Computed values

With r2SCAN, we obtain for Pt6ZnGa in P4/mmm a per-atom electron population of the occupied Pt(5d) states of 9.0, a band center ε_5d − EF of occupied Pt states of -3.38 eV, a per-atom electron population of the occupied Zn(3d) states of 10, a band center ε_3d − EF of occupied Zn states of -7.02 eV, a per-atom electron population of the occupied Ga(4s) states of 1.3 and a band center ε_4s − EF of occupied Ga states of -6.78 eV. Calculations on Mn3Cr(PO4)6 in R3, rhombohedral with r2SCAN+U yield a shear modulus of 54.5 GPa, an elastic modulus of 132 GPa, a Poisson's ratio σ of 0.21, a density ρ of 3.24 g/cm^3, a bulk modulus under hydrostatic loading of 74.8 GPa and a universal anisotropy factor AU of 0.36. With r2SCAN+U, we obtain for KTlMnF6 in P-31c, trigonal a convex hull distance ΔE_hull of 103 meV atom⁻¹, a density ρ of 4.33 g/cm^3 and a spin-orbit-corrected formation energy per atom of -2.551 eV atom⁻¹. Calculations on SrNiRuGa2 in I-4m2, tetragonal with r2SCAN yield an unscreened Drude plasma energy of 2.36 eV, a minimum principal-axis bare plasma energy ħω_p,min of 1.38 eV, an energy of the lowest plasmon mode of 13.10 eV, a negative of the ratio of the real to the imaginary part of the permittivity at 633 nm of 0.29, a solar-weighted absorptance of an optically thick sample of 44 % and a daylight transmittance of a 10 nm film of 31 %. Calculations on AgSeH in Ama2, orthorhombic with r2SCAN yield an atomic volume of 20.1 Å³ per atom. With r2SCAN, we obtain for Ag5IO6 (silver orthoperiodate) in R-3c, rhombohedral a CBM effective mass of 0.53 m₀. With r2SCAN, we obtain for Sc2ZnIn5 in Amm2, orthorhombic a bulk modulus B0 of 68 GPa. Calculations on Ni2V2O7 (nickel pyrovanadate) in P21/c, monoclinic with r2SCAN+U yield a Curie–Weiss θ of -0.92 K. With r2SCAN, we obtain for La5Sn3 in I4/mcm a La 5d partial density of states at the Fermi level per eV per La atom of 1.06, a La 4f partial density of states at the Fermi level per eV per La atom of 0.078, a Sn 5s partial density of states at the Fermi level per eV per Sn atom of 0.016 and a Sn 5p partial density of states at the Fermi level per eV per Sn atom of 0.17. Calculations on La6RhGe2 in P-62m with r2SCAN yield a magnetisation μ0M of 0.031 T and a DOS spin polarization at EF of 25 %. Calculations on AuIn6Bi2 in P2/m, monoclinic with r2SCAN+rVV10 yield an Im ε_inter at ħω = 0.5 eV of 74, an Im ε_inter at ħω = 0.75 eV of 67, an Im ε_inter at ħω = 1 eV of 53, an Im ε_inter at ħω = 1.25 eV of 46, an Im ε_inter at ħω = 1.5 eV of 40 and an Im ε_inter at ħω = 2 eV of 30. Calculations on AgNiF6 in R-3, rhombohedral with r2SCAN+U yield a shear modulus of 27.0 GPa, an elastic modulus of 65.1 GPa, a Poisson's ratio σ of 0.21, a density ρ of 4.75 g/cm^3, a bulk modulus under hydrostatic loading of 32.9 GPa and a universal anisotropy factor AU of 3.7. Calculations on NdMgNi4H7 in F-43m with r2SCAN yield an elastic stiffness constant C11 of 162 GPa, an elastic stiffness constant C12 of 94.1 GPa and an elastic stiffness constant C44 of 34.2 GPa. Calculations on Rh2HfSn in I4/mmm, tetragonal with r2SCAN yield an avg. Bader vol. (Rh) of 18.5 Å³, an avg. Bader vol. (Hf) of 12.7 Å³ and an avg. Bader vol. (Sn) of 17.1 Å³. Calculations on CsLiCoI4 in P21/m, monoclinic with r2SCAN+U+rVV10 yield a Li quadrupolar coupling magnitude of 0.0077 MHz, a highest-frequency Li NQR line of 0.0044 MHz, a principal EFG component Vzz at the Co site of -0.58 ×10²¹ V/m², a ηQ(Co) of 0.27, a Co quadrupolar coupling magnitude of 5.90 MHz and a highest-frequency Co NQR line of 1.26 MHz. With r2SCAN, we obtain for PdSbAs in P213 a principal EFG component Vzz at the Sb site of 7.67 ×10²¹ V/m², a ηQ(Sb) of 0.00, a Sb quadrupolar coupling magnitude of 101 MHz, a highest-frequency Sb NQR line of 30.2 MHz, a principal EFG component Vzz at the As site of 3.27 ×10²¹ V/m² and a ηQ(As) of 0.00.